Computed values

## Cd3Zn3STe5 in Cm
PET-OMAD-S (machine-learned potential) results
mean atomic volume: 29.3 Å³ per atom

## Ta3Ru2 in P4/mmm
SevenNet-l3i5 (machine-learned potential) results
mean atomic volume: 16.5 Å³ per atom

## HfSn3O8 in Cm
PET-OMat-S (machine-learned potential) results
mean atomic volume: 14.6 Å³ per atom

## Cu2InAlSe4 in P-3m1
DFT (PBE) results
mean atomic volume: 25.0 Å³ per atom